According to DFT-r2SCAN, triclinic Cu$_2$MoO$_3$ [P$\bar{1}$, no. 2] has a ΔH$_f$ of -1.34 eV/atom.
According to DFT-r2SCAN, the (1 1 $\bar{2}$) facet of monoclinic Nd$_2$O$_6$VZr [P2$_1$/c, no. 14] (remark: may be polar) has a γ$_{surf}$ of 1.52 J/m2.
According to r2SCAN+U, orthorhombic La$_2$MgNiO$_5$ [Pnma, no. 62] has a volume of 13.6 Å3/atom.
At the r2SCAN+U+rVV10 level, monoclinic Cr$_2$NiO$_6$Zr [P2/c, no. 13] shows a ΔH$_f$ of -2.55 eV/atom.
According to r2SCAN+rVV10, monoclinic Mn$_3$Se$_5$Si [C2/m, no. 12] has a ρ of 5.14 g/cm3, a decomposition energy ΔE$_d$ (compound minus competing phases) of 52 meV per atom, a cohesive energy (E$_{coh}$) of 3.93 eV/atom and a total DOS at the Fermi energy of 0.23 per eV per atom.
At the DFT-r2SCAN level, triclinic FeO$_5$SiYb [P$\bar{1}$, no. 2] (remark: the magnetic order is undecided) shows a net magnetization of 0.08 μB/atom.
At the DFT-r2SCAN level, orthorhombic NiYZn$_4$ [Cmmm, no. 65] shows a ρ of 7.15 g/cm3, a decomposition energy ΔE$_d$ (compound minus competing phases) of 21 meV per atom, a cohesive energy (E$_{coh}$) of 2.81 eV/atom and a total DOS at the Fermi energy of 0.48 per eV per atom.
At the DFT-r2SCAN level, tetragonal Lu$_2$Ru$_{10}$Sn$_5$Ta$_2$Ti [I4/mmm, no. 139] shows a ΔH$_f$ of -0.53 eV/atom.
At the DFT-r2SCAN level, monoclinic AgBaO$_3$Zn [P2$_1$/c, no. 14] shows a net magnetization of 0.00 μB/atom.
According to r2SCAN+rVV10, triclinic O$_4$SSi [P1, no. 1] has a ρ of 2.55 g/cm3, a decomposition energy ΔE$_d$ (compound minus competing phases) of 47 meV per atom and a cohesive energy (E$_{coh}$) of 5.24 eV/atom.
According to DFT-r2SCAN, orthorhombic CaMoSrTe$_4$ [Cmme, no. 67] has a ρ of 5.50 g/cm3, a decomposition energy ΔE$_d$ (compound minus competing phases) of 179 meV per atom, a cohesive energy (E$_{coh}$) of 3.74 eV/atom and a total DOS at the Fermi energy of 0.13 per eV per atom.
According to GW (G₀W₀@HSE06), monoclinic Cd$_5$F$_5$H$_6$O$_7$Tl [Pm, no. 6] (start: HSE06) has a calculated E$_{gap}$ of 3.64 eV.
At the PBEsol+DMFT at 600 K with a fixed double counting, paramagnetic level, MoCrInC [P-6m2] (double counting: fixed, bands: pbesol, kelvin: 600) shows an energy gap from paramagnetic DMFT of 0.0 eV, a DMFT mass enhancement 1/Z of 1.51, a DMFT Sommerfeld coefficient per mole of formula units of 13.2 mJ/(mol K²), a largest long-lived local moment along one axis in paramagnetic DMFT of 0.72 Bohr magnetons and a maximum DMFT instantaneous local moment √⟨m_z²⟩ of 2.09 Bohr magnetons.
According to DFT-r2SCAN, FeGaAl [Cm] has a compression modulus of 120 GPa.
At the r2SCAN+rVV10 level, monoclinic FeHfS$_5$Zr [C2/m, no. 12] shows a net magnetization of 0.00 μB/atom.
According to DFT-r2SCAN, tetragonal Ba$_2$O$_5$V$_2$ [P4/mmm, no. 123] has a compression modulus of 127 GPa.
At the DFT-r2SCAN level, monoclinic AgGa$_3$Y$_4$ [P2$_1$/m, no. 11] shows a ΔH$_f$ of -0.62 eV/atom.
At the r2SCAN+rVV10 level, monoclinic HgO$_3$Zn$_2$ [P2$_1$, no. 4] shows a volume of 13.1 Å3/atom.
At the DFT-r2SCAN level, tetragonal FK$_3$O$_8$Ta$_2$Tc [P4/mmm, no. 123] shows a ΔH$_f$ of -2.62 eV/atom.
According to DFT-r2SCAN, KCaAl2F9 [C2221] has a compression modulus of 48 GPa.
At the DFT-r2SCAN level, trigonal GeHfIn$_2$Te$_6$ [P3, no. 143] shows a ρ of 6.07 g/cm3, a decomposition energy ΔE$_d$ (compound minus competing phases) of 23 meV per atom and a cohesive energy (E$_{coh}$) of 3.39 eV/atom.
At the DFT-r2SCAN level, rhombohedral O$_{15}$Sr$_4$Tc$_5$ [R$\bar{3}$m, no. 166] shows a volume of 12.5 Å3/atom.
According to DFT-r2SCAN, the (0 0 1) facet of orthorhombic PdSiV [Pnma, no. 62] has a work function Φ of 4.18 eV.
At the r2SCAN+U+rVV10 level, hematite (iron sesquioxide) shows a ρ of 5.27 g/cm3. As measured, it has a density of 5.12 g/cm³ (given as specific gravity).